{"formula": "Nb₆TaC₇", "sg": "R3̄m, #166", "case": "lattice parameters set to TaNb₆N₇ values", "xc": "PBE", "average DOS within approximately ±0.4 eV of the Fermi level [states/eV per atom]": 0.353}